DFT results

compound  case  method  remark  result
t-HfO₂ (001) slab in vacuum (P42/nmc, 8 cation layers)  indexed on a 3.6 × 3.6 × 5.2 Å cell, with 2 H2O taken up on each face per 25 Å² cell  r²SCAN+rVV10  not checked against measurements; it may have no barrier to the lower form; only metastable  avg. bond length of surface O (CN = 4) 2.20 Å; average Bader charge of 4-fold coordinated surface O -1.33 e; ⟨dM–OH⟩ for surface μ_2-OH 2.20 Å; mean Bader charge qB of surface OH species shared by 2 metal centres -0.68 e
unsupported 6-cation-layer Hf₀.₅Zr₀.₅O₂ (100) slab cleaved from the monoclinic P21/c phase  Hf and Zr in alternate planes, with 4 H2O taken up on each face per 27 Å² cell  r²SCAN+rVV10  not checked against measurements; some molecules are loosely bound and turn easily; sensitive to the arrangement of H  average metal–oxygen bond distance for O bonded to 4 cations on the side with the lower vacuum level 2.18 Å; average Bader charge of 4-fold cation-coordinated oxygen at the lower-vacuum-level surface -1.35 e; mean bond length of OH with 1 nearest-neighbour cation at the face of lower vacuum energy 2.02 Å; atoms-in-molecules (AIM) charge averaged over OH species bonded to 1 cation on the face with the lower-lying vacuum level -0.66 e; avg. bond length of OH bound to 2 cations (lower-E_vac face) 2.12 Å; average net Bader charge of OH with 2 cation neighbors at the lower-vacuum-level surface -0.67 e